First-principles data

NaMo3O9 [P6/mmm] by DFT-r2SCAN => mean density of states in a window of roughly ±0.4 eV centred on EF 0.144 states/eV per atom
AlNb4VN6 [P3m1] by MACE-MPA-0 (machine-learned potential) => G_Hill 96.17 GPa, isotropic Young's modulus in the Voigt–Reuss–Hill (VRH) scheme 258.7 GPa, c11 394.7 GPa, c12 200.6 GPa, c13 237.2 GPa, c33 361.8 GPa
SnSTe, sheet by DFT-PBE => mean density of states in a window of roughly ±0.2 eV centred on EF 0.414 states/eV per atom
Fe4Co5Pt [Cmmm], -1% axial strain in the [001] direction by DFT-PBEsol => length of lattice vector a 2.824 Å, unit-cell edge length b 4.108 Å, unit cell dimension c 19.73 Å, ρ_calc 10.35 g/cc, average nearest-neighbor distance ⟨dNN⟩ 2.388 Å, shortest Fe–neighbor distance in the first coordination shell 2.361 Å
CoAg [R-3m], AFM, alternating (0001) planes by WC => net spin moment 0.00 μB per atom
WGeSiO6 [P2], uniaxial ε_[001] = +3%, ε⊥ = 0 by DFT-PBE => calculated band gap 0.56 eV
TiCo6Ge6 [P6/mmm], (11-20) in-plane biaxial strain of -2.4% by DFT-PBEsol => length of lattice vector a 4.895 Å, unit cell dimension c 7.459 Å, ρ_calc 8.803 g/cc, average nearest-neighbor distance ⟨dNN⟩ 2.371 Å, shortest Ti–neighbor distance in the first coordination shell 2.494 Å, maximum first-shell bond length around titanium 3.134 Å
YPdTlO4 [I4mm], using the YPdInO4 cell parameters by DFT-PBE => average nearest-neighbor distance ⟨dNN⟩ 2.145 Å, avg. NN distance at the Tl site (4 neighbors) 2.290 Å
TaNbC [P3m1], (0001) plane strained biaxially by +1.5%, remaining dimensions unchanged by DFT (LDA) => mean density of states in a window of roughly ±0.2 eV centred on EF 0.340 states/eV per atom, strain energy 12.42 meV/atom, average in-plane stress (tensile positive) 9.246 GPa
BiFe2AlO6 [R3] by DFT-PBE => enthalpy of formation -1.57 eV per atom
K2CoSe2O6 [C2/m] by PBE+U => net spin moment 0.00 μB per atom
HfZrGe2O8 [I-4], (100) in-plane biaxial strain of +2% by HSE06@PBE => calculated band gap 5.55 eV
Sr2ZrRuO6 [P4/mmm] by MACE-MPA-0 (machine-learned potential) (remark: without LO-TO splitting) => maximum zone-center phonon frequency (no LO-TO splitting) 713 1/cm
SnPbSi2O8 [Imm2] by DFT-PBEsol => direction-averaged hole mass mh (harmonic mean) 1.471 m₀
SnGeSi8 [R3m] by DFT-PBE => atomic volume 22.1 Å³ per atom
HfPtSe4 [P2/m], (100) in-plane biaxial strain of +1% by PBE+D3(BJ) => maximum first-shell bond length around hafnium 2.677 Å, out-of-plane strain ε⊥ for the (100) orientation -0.929 %